1. AgP3 (I-42d), (001) surface: DFT (r2SCAN) γ_surf 0.5 J m⁻²
2. Al2HgTe4 (010) (Pc): r2SCAN+rVV10 γ_surf 0.4 J m⁻²
3. CGaNSi (20-21) (P3m1): DFT (r2SCAN) (remark: may be polar) γ_surf 3.0 J m⁻²
4. Y2ReO5 (I4/m), (101) surface: DFT (r2SCAN) γ_surf 0.9 J m⁻²